| Crystal | Case | Functional | Remark | Result |
|---|---|---|---|---|
| bilayer of H-MoSTe (Te-Mo-S from the bottom) on WSe2 sliding from AbA BaB to AbA CbC stacking | sites lettered from the bottom, anions in capitals, strained to a common lattice | HSE06-D3(BJ) on r2SCAN+rVV10 geometries | not checked against measurements | Δ(V_vac,top − V_vac,bottom) 22.0 mV; switchable vertical polarization in 2D (half the absolute difference in areal dipole density between the two states) 0.098 pC/m |
| wurtzite AlN with Mg on 16.7% of the cation sites and Si on 16.7% of the cation sites | (0001) film at 0% biaxial strain, one quasi-random Al32Mg8Si8N48 cell | GGA-PBEsol | not checked against measurements | unit-cell parameter a 3.126 angstrom; cell parameter c 4.994 angstrom |
| formation of C2* and H* from CHC* on the Co/Si-terminated CoSi(100) slab at an initial coverage of 13.7 Si* per nm² | 1.17 nm² cell | harmonic transition-state theory on optB88-vdW//rev-vdW-DF2 | the same calculation in rev-vdW-DF2 missed its lab check on clean surfaces' barriers; the surface itself rearranges; the layer rearranges into a higher form than its reference, and a lower one may exist | log10(k_rev/s⁻¹) at 300 °C, per site at unit coverages 1.8 |
| deposition of Mo(s) from MoCl₅(g) and 5/2 H₂O(g), releasing 5/4 O₂(g) and 5 HCl(g) | - | optB88-vdW//rev-vdW-DF2 | this method missed its lab check, putting depositions too far uphill | ΔE_elec of reaction 6.99 eV; Gibbs free energy of reaction at 200 °C and 1 bar partial pressure of each gas 4.89 eV; Gibbs free energy of reaction at 300 °C and 1 bar partial pressure of each gas 4.55 eV; Gibbs free energy of reaction at 400 °C and 1 bar partial pressure of each gas 4.21 eV |
| gas-phase reaction Mg(OiPr)2 + NH3 → Mg(NH2)(OiPr) + iPrOH | - | transition-state theory on ωB97M(2)//PBE0-D3(BJ) | not checked against measurements; the saddle lies below the separated products; the reactants first form a complex; the barrier from the reactants' complex may be much higher | log10 of the effective first-order rate constant in s⁻¹ for 100 Pa of coreactant at 200 °C 2.5; log10 of the effective first-order rate constant in s⁻¹ for 100 Pa of coreactant at 300 °C 3.7; log10 of the effective first-order rate constant in s⁻¹ for 100 Pa of coreactant at 400 °C 4.5 |
| a 3-atom In cluster on monolayer h-BN | unreacted with the surface | r2SCAN+rVV10 | this method missed its lab check | energy of the heaped or upright form less the flat-lying form 0.12 eV |
| the reaction iPr-amd* → CH3CH(CH3)NCCH3* + CH3CH(CH3)N* on Ni/Si-terminated NiSi(111) | iPr-amd: N,N'-diisopropylacetamidinate | harmonic transition-state theory on optB88-vdW//rev-vdW-DF2 | the same calculation in rev-vdW-DF2 missed its lab check on barriers | log10 k_fwd (s⁻¹) at 200 °C 8.2; log10 k_fwd (s⁻¹) at 300 °C 9.0; log10 k_fwd (s⁻¹) at 400 °C 9.7; log10(k_rev/s⁻¹) at 300 °C, per site at unit coverages 1.6 |
| bare Ta(110) substrate | ordered monolayer of the phosphonic acid C6H7O3P (R-PO(OH)2 → RPO3H* + ½ H2, R = phenyl), 4.35 molecules per nm², 2 per cell | optB88-vdW on rev-vdW-DF2 geometries | not checked against measurements; noisy by about 0.05 eV | substrate work function before coating 4.99 eV |